Relaxed structures from a DFT study of a Si vacancy near the interface of pseudomorphic Si on Si0.75Ge0.25(001)

They can include metastable forms and reference structures, such as a clean host or a free molecule. Learned potentials proposed many of the starting structures, and made any amorphous part.

A periodic cell (Ge30Si209, charge -3, net moment 1 μB), relaxed in HSE06:
239
Lattice="12.287 0 0 0 12.287 0 0 0 32.6992" pbc="T T T"
Si 7.993 0.599 0.677
Si 11.676 1.87 0.682
Si 3.071 3.056 0.702
Si 6.745 4.324 0.679
Ge 10.443 5.522 0.706
Si 1.85 6.742 0.701
Si 5.523 7.995 0.698
Ge 9.207 9.216 0.705
Ge 0.64 10.4 0.683
Si 4.314 11.669 0.709
Si 2.43 4.893 2.047
Si 6.167 6.166 2.042
Ge 0.014 0.026 2.078
Si 3.695 1.225 2.069
Ge 7.381 2.464 2.07
Si 11.074 3.665 2.094
Si 9.844 7.378 2.112
Si 1.245 8.554 2.1
Si 4.903 9.828 2.078
Si 8.549 11.08 2.079
Si 5.519 1.82 3.446
Si 0.607 4.325 3.443
Ge 4.287 5.556 3.421
Si 7.984 6.784 3.423
Si 6.73 10.458 3.449
Si 1.881 0.626 3.453
Si 9.25 3.066 3.463
Si 11.688 7.976 3.465
Si 3.066 9.231 3.454
Ge 10.398 11.686 3.488
Si 6.14 0.015 4.823
Ge 8.611 4.935 4.836
Si 0.003 6.144 4.839
Si 3.641 7.398 4.822
Si 7.364 8.608 4.772
Si 11.074 9.811 4.814
Si 2.487 11.09 4.807
Si 9.804 1.27 4.882
Ge 1.214 2.47 4.854
Ge 4.912 3.669 4.859
Si 7.951 0.669 6.206
Si 6.764 4.311 6.244
Si 10.476 5.536 6.234
Si 1.834 6.765 6.203
Ge 5.526 7.976 6.183
Ge 9.217 9.187 6.189
Ge 0.621 10.49 6.208
Si 4.293 11.749 6.181
Si 11.629 1.869 6.258
Si 3.051 3.098 6.265
Si 12.28 0.062 7.629
Si 3.68 1.264 7.599
Si 7.36 2.486 7.599
Si 11.046 3.712 7.625
Si 2.444 4.945 7.597
Si 6.13 6.126 7.6
Si 9.807 7.334 7.598
Si 1.214 8.599 7.557
Ge 4.917 9.9 7.572
Ge 8.617 11.109 7.601
Si 7.969 6.732 8.945
Si 1.842 0.679 8.972
Si 5.512 1.911 8.955
Si 9.188 3.095 8.979
Si 0.611 4.339 8.974
Si 4.29 5.524 8.958
Ge 11.656 8.02 8.977
Ge 3.023 9.259 8.975
Si 6.761 10.48 8.971
Si 10.469 11.73 9.014
Ge 6.163 0.063 10.335
Si 1.259 2.525 10.342
Si 8.533 4.92 10.341
Ge 7.369 8.606 10.336
Si 2.387 11.125 10.34
Si 9.822 1.28 10.358
Si 4.891 3.72 10.361
Si 0.019 6.163 10.355
Ge 3.676 7.361 10.378
Si 11.049 9.891 10.381
Si 8.009 0.676 11.745
Ge 11.698 1.893 11.747
Si 6.704 4.353 11.748
Ge 10.402 5.589 11.693
Si 9.207 9.278 11.727
Si 0.607 10.477 11.736
Ge 4.25 11.728 11.722
Si 3.055 3.154 11.75
Si 1.81 6.777 11.768
Si 5.537 7.973 11.755
Si 0.008 0.009 13.118
Si 3.631 1.302 13.095
Si 7.368 2.516 13.08
Si 9.768 7.436 13.072
Si 1.234 8.643 13.092
Ge 4.912 9.832 13.123
Si 8.6 11.108 13.091
Ge 11.084 3.792 13.203
Si 2.445 4.981 13.162
Si 6.071 6.172 13.175
Ge 11.633 8.018 14.448
Si 10.443 11.685 14.445
Si 1.838 0.649 14.465
Ge 5.499 1.906 14.482
Si 9.166 3.131 14.472
Si 7.963 6.786 14.451
Si 3.051 9.232 14.499
Si 6.789 10.48 14.477
Si 0.655 4.473 14.605
Si 4.194 5.675 14.605
Si 6.123 0.004 15.84
Ge 9.809 1.251 15.821
Si 8.571 4.95 15.825
Si 7.391 8.621 15.816
Si 11.073 9.885 15.821
Si 2.425 11.086 15.803
Ge 1.238 2.517 15.862
Si 4.859 3.784 15.871
Ge 0.123 6.368 16.105
Si 3.486 7.52 16.064
Si 5.531 8.024 17.142
Si 7.955 0.595 17.199
Si 11.69 1.78 17.22
Si 6.74 4.333 17.182
Si 10.423 5.498 17.171
Si 9.248 9.191 17.162
Si 0.713 10.183 17.159
Si 4.27 11.689 17.168
Si 3.045 3.243 17.275
Si 1.561 7.765 17.919
Si 3.671 1.283 18.509
Si 7.364 2.462 18.519
Si 11.072 3.654 18.534
Si 2.363 5.202 18.543
Si 6.117 6.169 18.527
Si 9.84 7.328 18.53
Si 4.927 9.833 18.521
Si 8.615 11.024 18.517
Si 0.057 12.127 18.459
Si 11.87 7.833 19.64
Si 3.028 8.988 19.646
Si 1.854 0.536 19.833
Si 10.495 11.597 19.835
Si 5.532 1.817 19.869
Si 9.227 3.033 19.866
Si 0.65 4.256 19.873
Si 4.289 5.489 19.881
Si 7.984 6.738 19.862
Si 6.775 10.417 19.865
Si 11.16 9.684 21.072
Si 2.461 10.89 21.065
Si 9.854 1.163 21.188
Si 1.235 2.383 21.189
Si 4.929 3.653 21.216
Si 8.606 4.883 21.21
Si 12.284 6.092 21.192
Si 3.721 7.343 21.202
Si 7.387 8.57 21.217
Si 6.157 12.251 21.205
Si 8.01 0.565 22.548
Si 11.685 1.791 22.549
Si 3.075 3.018 22.542
Si 1.856 6.714 22.529
Si 9.292 9.154 22.489
Si 0.64 10.372 22.49
Si 4.281 11.577 22.481
Si 6.772 4.258 22.564
Si 10.456 5.49 22.557
Si 5.546 7.952 22.567
Si 3.687 1.15 23.858
Si 7.396 2.409 23.904
Si 11.069 3.64 23.9
Si 2.465 4.872 23.889
Si 6.159 6.105 23.911
Si 9.845 7.334 23.9
Si 1.245 8.555 23.885
Si 4.93 9.794 23.899
Si 8.648 10.995 23.869
Si 0.02 12.217 23.868
Si 1.852 0.565 25.233
Si 5.534 1.782 25.225
Si 0.626 4.264 25.25
Si 4.307 5.487 25.248
Si 11.69 7.952 25.249
Si 3.082 9.18 25.245
Si 6.789 10.404 25.232
Si 10.469 11.628 25.242
Si 9.232 3.03 25.261
Si 8.003 6.724 25.258
Si 9.851 1.185 26.605
Si 1.242 2.416 26.594
Si 4.924 3.635 26.586
Si 8.614 4.877 26.608
Si 0.011 6.109 26.605
Si 3.695 7.337 26.599
Si 7.385 8.568 26.605
Si 11.074 9.793 26.607
Si 2.47 11.023 26.601
Si 6.166 12.245 26.593
Si 7.999 0.584 27.955
Si 11.69 1.815 27.96
Si 3.084 3.039 27.951
Si 6.761 4.262 27.951
Si 10.454 5.498 27.962
Si 1.854 6.733 27.958
Si 5.538 7.956 27.952
Si 9.226 9.191 27.961
Si 0.629 10.418 27.959
Si 4.316 11.643 27.952
Si 3.701 1.204 29.312
Si 7.379 2.427 29.314
Si 11.071 3.66 29.321
Si 2.47 4.889 29.307
Si 6.143 6.11 29.306
Si 9.833 7.344 29.312
Si 1.242 8.579 29.315
Si 4.926 9.8 29.306
Si 8.611 11.036 29.318
Si 0.018 12.264 29.315
Si 1.858 0.598 30.672
Si 5.535 1.827 30.679
Si 9.218 3.051 30.67
Si 0.632 4.286 30.67
Si 4.303 5.513 30.676
Si 7.98 6.74 30.66
Si 11.678 7.965 30.658
Si 3.089 9.194 30.67
Si 6.76 10.429 30.667
Si 10.456 11.666 30.666
Si 9.841 1.217 32.034
Si 1.24 2.446 32.028
Si 4.909 3.673 32.037
Si 8.579 4.897 32.01
Si 0.028 6.139 32.018
Si 3.69 7.357 32.041
Si 7.346 8.578 32.014
Si 11.061 9.812 31.993
Si 2.506 11.048 32.016
Si 6.149 12.27 32.033

A periodic cell (Ge60Si419, charge +2), relaxed in HSE06:
479
Lattice="12.287 12.287 0 -12.287 12.287 0 0 0 32.6992" pbc="T T T"
Si -0.616 1.873 0.69
Ge -1.847 5.526 0.713
Si 1.846 6.746 0.706
Si -6.767 8.001 0.705
Si 5.519 8 0.704
Ge -3.082 9.22 0.712
Ge 9.204 9.219 0.712
Ge 0.635 10.404 0.688
Si -7.978 11.673 0.714
Si 4.309 11.673 0.713
Si -4.299 12.891 0.684
Si 7.987 12.891 0.685
Si -0.616 14.158 0.69
Si -9.222 15.348 0.709
Si 3.065 15.347 0.709
Si -5.547 16.615 0.687
Si 6.741 16.615 0.687
Ge -1.848 17.812 0.713
Si 1.847 19.033 0.707
Ge 0.635 22.691 0.689
Si 2.428 4.896 2.049
Si -6.123 6.168 2.043
Si 6.163 6.167 2.043
Si 2.428 17.182 2.049
Ge 0.013 0.027 2.077
Si -1.216 3.667 2.095
Si -2.444 7.378 2.111
Si 1.243 8.557 2.098
Si -7.385 9.83 2.077
Si 4.901 9.829 2.077
Si -3.738 11.082 2.077
Si 8.548 11.081 2.077
Ge 0.013 12.313 2.077
Si -8.594 13.514 2.069
Si 3.693 13.514 2.069
Ge -4.909 14.753 2.071
Ge 7.378 14.753 2.071
Si -1.216 15.953 2.095
Si -2.446 19.664 2.11
Si 1.243 20.844 2.098
Si 0.608 4.317 3.44
Ge 4.287 5.549 3.418
Si -4.301 6.775 3.418
Si -9.218 9.222 3.447
Si 3.068 9.222 3.448
Si 6.73 10.45 3.443
Si -5.555 10.45 3.442
Si -10.405 12.904 3.448
Si 1.883 12.903 3.448
Si -6.767 14.1 3.441
Si 5.519 14.1 3.441
Si 0.609 16.603 3.44
Ge 4.288 17.835 3.418
Si -4.303 19.061 3.417
Si -3.038 3.058 3.457
Si -0.597 7.968 3.458
Ge -1.886 11.677 3.479
Ge 10.4 11.677 3.478
Si -3.038 15.345 3.457
Si -0.598 20.254 3.457
Ge 1.22 2.459 4.842
Ge -3.674 4.925 4.826
Si 0.006 6.134 4.83
Si 3.644 7.388 4.813
Si -4.923 8.598 4.761
Si 7.362 8.596 4.76
Si -1.211 9.8 4.801
Si -9.796 11.078 4.794
Si 2.491 11.078 4.796
Si -6.142 12.291 4.811
Si 6.144 12.291 4.812
Ge 1.222 14.745 4.842
Ge -7.372 15.947 4.849
Ge 4.915 15.947 4.849
Ge -3.675 17.212 4.825
Si 0.005 18.421 4.828
Si 3.644 19.675 4.812
Si -1.212 22.086 4.798
Si -2.477 13.545 4.867
Si 9.809 13.545 4.867
Si -0.648 1.845 6.236
Si 3.058 3.079 6.249
Si -1.806 5.516 6.217
Si 1.84 6.745 6.189
Ge -6.755 7.957 6.167
Ge 5.53 7.956 6.169
Ge -3.066 9.166 6.168
Ge 0.627 10.467 6.187
Si -7.986 11.727 6.163
Si 4.301 11.727 6.165
Si -4.327 12.937 6.187
Si 7.958 12.937 6.186
Si -0.646 14.132 6.236
Si -5.517 16.579 6.228
Si 6.771 16.579 6.228
Si -1.806 17.803 6.215
Si 1.84 19.031 6.187
Ge -3.068 21.451 6.164
Ge 0.626 22.753 6.184
Si 3.06 15.365 6.25
Si 1.22 8.578 7.537
Si 1.22 20.865 7.533
Si -0.001 0.031 7.597
Si -1.228 3.686 7.597
Si 2.452 4.922 7.579
Si -2.474 7.314 7.575
Ge -7.357 9.879 7.551
Ge 4.927 9.879 7.554
Ge -3.666 11.083 7.571
Ge 8.618 11.08 7.566
Si 0 12.32 7.6
Si -8.597 13.526 7.574
Si 3.691 13.526 7.578
Si -4.916 14.751 7.576
Si 7.371 14.751 7.577
Si -1.227 15.973 7.594
Si 2.453 17.211 7.577
Si -6.15 18.393 7.582
Si 6.138 18.394 7.58
Si -2.475 19.601 7.572
Si 0.62 4.306 8.948
Si 4.3 5.492 8.937
Si -4.309 6.709 8.921
Ge -0.624 7.99 8.95
Ge 3.034 9.231 8.947
Si -5.512 10.453 8.947
Si 6.774 10.454 8.947
Si -10.437 12.925 8.933
Si 1.851 12.928 8.938
Si -6.76 14.161 8.926
Si 5.529 14.162 8.931
Si -3.076 15.348 8.943
Si 9.208 15.348 8.947
Si 0.62 16.595 8.945
Si 4.302 17.781 8.933
Si -4.309 18.997 8.92
Ge -0.625 20.277 8.945
Ge 3.035 21.517 8.942
Si -1.811 11.69 8.976
Si 10.472 11.686 8.968
Si 1.268 2.475 10.295
Si -3.726 4.89 10.296
Si 0.029 6.132 10.322
Ge 3.692 7.336 10.345
Ge -4.9 8.582 10.313
Ge 7.382 8.583 10.313
Si -1.231 9.856 10.35
Si -9.888 11.091 10.305
Si 2.396 11.093 10.311
Ge -6.11 12.318 10.313
Ge 6.177 12.315 10.319
Si -2.463 13.52 10.311
Si 9.822 13.51 10.306
Si 1.266 14.77 10.298
Si -7.376 15.963 10.322
Si 4.911 15.97 10.323
Si -3.725 17.175 10.29
Si 0.027 18.421 10.318
Ge 3.695 19.624 10.341
Si -1.234 22.142 10.345
Ge -0.588 1.817 11.672
Si 3.07 3.082 11.693
Ge -1.871 5.561 11.662
Si 1.826 6.736 11.723
Si -6.736 7.944 11.721
Si 5.549 7.947 11.723
Si -3.063 9.247 11.707
Si 9.222 9.249 11.705
Si 0.614 10.441 11.699
Ge -8.027 11.688 11.686
Ge 4.259 11.69 11.691
Si -4.259 12.923 11.717
Si 8.032 12.923 11.724
Ge -0.582 14.11 11.684
Si 3.073 15.374 11.691
Si -5.538 16.585 11.681
Si 6.744 16.585 11.689
Ge -1.871 17.85 11.66
Si 1.827 19.023 11.715
Si 0.613 22.727 11.689
Si 1.251 8.606 13.043
Si -4.895 14.766 13.042
Si 7.39 14.766 13.049
Si 1.252 20.893 13.032
Ge -1.227 3.693 13.097
Si 2.472 4.911 13.069
Si -2.498 7.407 13.059
Ge -7.353 9.805 13.095
Ge 4.921 9.804 13.101
Si -3.675 11.074 13.071
Si 8.611 11.066 13.081
Si 0.01 12.249 13.085
Si -8.639 13.534 13.072
Si 3.64 13.545 13.07
Ge -1.23 15.999 13.111
Si 2.47 17.209 13.074
Si -6.138 18.406 13.076
Si 6.15 18.414 13.087
Si -2.511 19.693 13.053
Si 0.014 24.528 13.081
Si 0.654 4.302 14.432
Si 4.302 5.533 14.437
Si -4.303 6.763 14.437
Ge -0.625 8.021 14.421
Si -1.837 11.661 14.429
Si 10.461 11.674 14.433
Si -10.455 12.87 14.434
Si 1.845 12.866 14.43
Ge -6.757 14.139 14.436
Ge 5.525 14.136 14.436
Si 9.178 15.392 14.447
Si 4.294 17.814 14.449
Si -4.313 19.054 14.437
Ge -0.626 20.307 14.401
Si 3.049 21.475 14.447
Si 3.046 9.193 14.464
Si -5.488 10.454 14.46
Si 6.79 10.458 14.462
Si -3.112 15.389 14.451
Si 0.671 16.593 14.451
Ge 1.247 2.443 15.824
Si -3.693 4.934 15.811
Ge 0.021 6.13 15.832
Si 3.689 7.365 15.807
Si -4.893 8.604 15.798
Si 7.369 8.603 15.799
Si -1.238 9.863 15.826
Si -9.805 11.026 15.809
Si 2.451 11.046 15.806
Si -6.137 12.268 15.817
Si 6.135 12.267 15.826
Ge -2.48 13.517 15.81
Ge 9.803 13.518 15.816
Ge 1.238 14.729 15.829
Si -7.369 16.008 15.82
Si 4.919 16.008 15.83
Si -3.706 17.221 15.803
Si 3.696 19.681 15.826
Si -1.251 22.117 15.835
Ge 0.002 18.454 15.86
Si 0.58 22.849 17.104
Si -0.624 1.85 17.194
Si -1.862 5.512 17.185
Si 1.882 6.767 17.201
Si -6.731 7.985 17.154
Si 5.528 7.997 17.157
Si -3.068 9.211 17.17
Si 9.192 9.224 17.172
Si 0.611 10.453 17.17
Si -7.984 11.678 17.163
Si 4.286 11.668 17.163
Si -4.334 12.887 17.198
Si 7.944 12.892 17.197
Si -0.628 14.125 17.209
Si -9.177 15.377 17.193
Si 3.105 15.372 17.186
Si -5.53 16.603 17.172
Si 6.764 16.6 17.171
Si -1.878 17.786 17.189
Si 1.903 19.019 17.201
Si 2.471 4.919 18.544
Si -6.134 6.149 18.525
Si 6.145 6.158 18.517
Si -2.453 7.369 18.527
Si 1.233 8.611 18.527
Si -7.381 9.82 18.488
Si 4.906 9.831 18.522
Si -3.701 11.043 18.528
Si 8.58 11.055 18.536
Si -0.006 12.28 18.538
Si -8.587 13.52 18.523
Si 3.691 13.515 18.534
Si -4.924 14.751 18.524
Si 7.363 14.752 18.53
Si -1.244 15.964 18.546
Si -2.463 19.659 18.495
Si -0.003 0.005 18.571
Si -1.235 3.685 18.552
Si 2.468 17.205 18.577
Si 0.618 4.308 19.884
Si 4.313 5.537 19.89
Si -4.296 6.759 19.88
Si -0.61 7.985 19.875
Si -9.176 9.211 19.884
Si 3.07 9.221 19.882
Si -5.543 10.434 19.89
Si 6.742 10.441 19.884
Si -1.855 11.662 19.883
Si 10.419 11.68 19.883
Si -10.432 12.921 19.88
Si 1.842 12.899 19.88
Si -6.756 14.134 19.884
Si 5.53 14.126 19.886
Si -3.085 15.348 19.888
Si 9.205 15.357 19.887
Si 0.608 16.569 19.885
Si 4.327 17.804 19.892
Si -4.305 19.049 19.892
Si -0.707 20.237 19.943
Si 1.227 2.467 21.238
Si -3.689 4.916 21.235
Si 0.001 6.148 21.234
Si 3.686 7.378 21.233
Si -4.921 8.595 21.231
Si 7.367 8.604 21.232
Si -1.233 9.823 21.23
Si -9.864 11.049 21.203
Si 2.458 11.06 21.235
Si -6.149 12.284 21.225
Si 6.142 12.285 21.237
Si -2.466 13.505 21.233
Si 9.822 13.521 21.242
Si 1.229 14.733 21.239
Si -7.37 15.977 21.234
Si 4.92 15.961 21.245
Si -3.689 17.199 21.227
Si 0.034 18.417 21.231
Si 3.662 19.635 21.219
Si -1.21 22.142 21.226
Si -0.616 1.845 22.584
Si 3.072 3.077 22.583
Si -1.843 5.53 22.581
Si 1.844 6.761 22.584
Si -6.765 7.996 22.577
Si 5.526 7.986 22.588
Si -3.075 9.213 22.584
Si 0.611 10.443 22.581
Si -7.988 11.655 22.566
Si 4.298 11.674 22.586
Si -4.304 12.892 22.586
Si 7.982 12.898 22.588
Si -0.62 14.123 22.582
Si 3.069 15.356 22.587
Si -5.53 16.587 22.588
Si 6.761 16.583 22.588
Si -1.855 17.824 22.578
Si 1.845 19.046 22.603
Si -3.075 21.487 22.58
Si 0.616 22.732 22.597
Si -0.003 0.008 23.939
Si -1.23 3.689 23.936
Si 2.456 4.918 23.935
Si 6.144 6.144 23.935
Si -2.461 7.369 23.933
Si 1.226 8.603 23.934
Si -7.382 9.826 23.932
Si 4.915 9.831 23.935
Si -3.69 11.053 23.936
Si 8.61 11.06 23.932
Si -0.003 12.284 23.935
Si -8.613 13.509 23.919
Si 3.684 13.514 23.938
Si -4.916 14.739 23.93
Si 7.373 14.741 23.941
Si -1.223 15.972 23.927
Si 2.457 17.193 23.942
Si 6.131 18.426 23.928
Si -2.452 19.659 23.937
Si 1.227 20.889 23.945
Si -3.072 3.07 25.287
Si 0.613 4.303 25.286
Si 4.299 5.528 25.284
Si -4.307 6.759 25.279
Si -0.618 7.987 25.284
Si -9.217 9.217 25.291
Si 3.07 9.216 25.284
Si -5.533 10.441 25.284
Si 6.761 10.437 25.282
Si -1.846 11.672 25.287
Si 10.445 11.673 25.291
Si -10.445 12.903 25.286
Si 1.839 12.902 25.286
Si -6.763 14.12 25.273
Si 5.527 14.128 25.286
Si -3.074 15.359 25.279
Si 0.611 16.588 25.288
Si 4.298 17.814 25.289
Si -4.301 19.042 25.286
Si -0.616 20.273 25.294
Si 1.228 2.461 26.637
Si -3.695 4.912 26.633
Si -0.004 6.145 26.637
Si 3.684 7.373 26.631
Si -4.918 8.598 26.633
Si 7.376 8.599 26.635
Si -1.23 9.829 26.637
Si -9.831 11.062 26.637
Si 2.457 11.06 26.634
Si -6.149 12.284 26.632
Si 6.145 12.284 26.633
Si -2.457 13.517 26.635
Si 9.829 13.517 26.642
Si 1.227 14.744 26.638
Si -7.377 15.966 26.626
Si 4.914 15.969 26.636
Si -3.688 17.197 26.634
Si -0.003 18.429 26.642
Si 3.684 19.658 26.636
Si -1.229 22.118 26.642
Si -0.613 1.846 27.99
Si 3.073 3.072 27.985
Si -1.85 5.527 27.983
Si 1.843 6.76 27.983
Si -6.759 7.982 27.983
Si 5.528 7.982 27.979
Si -3.075 9.217 27.985
Si 9.214 9.216 27.99
Si 0.616 10.445 27.984
Si -7.989 11.674 27.989
Si 4.3 11.671 27.985
Si -4.306 12.902 27.982
Si 7.983 12.9 27.987
Si -0.615 14.133 27.99
Si 3.072 15.36 27.987
Si -5.536 16.579 27.981
Si 6.753 16.583 27.988
Si -1.848 17.81 27.988
Si 1.843 19.047 27.988
Si 0.616 22.733 27.988
Si 0.005 0.002 29.337
Si -1.232 3.688 29.343
Si 2.458 4.918 29.333
Si 6.133 6.137 29.33
Si -2.466 7.369 29.331
Si 1.232 8.604 29.335
Si -7.37 9.825 29.33
Si 4.918 9.824 29.328
Si -3.688 11.062 29.336
Si 8.599 11.061 29.34
Si 0.005 12.288 29.334
Si -8.602 13.52 29.34
Si 3.687 13.518 29.338
Si -4.922 14.74 29.338
Si 7.366 14.74 29.34
Si -1.23 15.973 29.346
Si 2.459 17.204 29.336
Si 6.134 18.426 29.335
Si -2.464 19.654 29.334
Si 1.232 20.891 29.338
Si 0.62 4.305 30.686
Si 4.294 5.53 30.694
Si -4.313 6.758 30.68
Si -0.617 7.981 30.673
Si -9.205 9.21 30.687
Si 3.082 9.21 30.685
Si -5.535 10.446 30.684
Si 6.752 10.444 30.685
Si -1.84 11.68 30.681
Si 10.447 11.681 30.683
Si -10.442 12.903 30.692
Si 1.846 12.901 30.689
Si -6.763 14.131 30.699
Si 5.524 14.131 30.699
Si -3.08 15.353 30.689
Si 9.208 15.354 30.689
Si 0.621 16.591 30.689
Si 4.295 17.818 30.697
Si -4.314 19.043 30.679
Si -0.617 20.268 30.675
Si 1.23 2.461 32.041
Si -3.715 4.912 32.024
Si 0.019 6.155 32.031
Si -4.946 8.595 32.028
Si 7.34 8.592 32.027
Si -1.233 9.825 32.005
Si -9.789 11.062 32.027
Si 2.498 11.062 32.026
Si -6.145 12.284 32.045
Si 6.142 12.283 32.045
Si -2.455 13.516 32.045
Si 9.832 13.517 32.047
Si 1.232 14.746 32.041
Si -3.715 17.197 32.024
Si 0.02 18.441 32.032
Si -1.233 22.112 32.007
Si 3.683 7.372 32.053
Si -7.386 15.975 32.05
Si 4.901 15.975 32.051
Si 3.684 19.659 32.055
